At the r2SCAN+rVV10 level, IrTe2S6 [C2/m] shows a ρλ along the worst axis of 161 ×10⁻¹⁶ Ω m².
At the DFT-r2SCAN level, BaCaGa4 [Immm] shows a ρλ along the worst axis of 41.8 ×10⁻¹⁶ Ω m².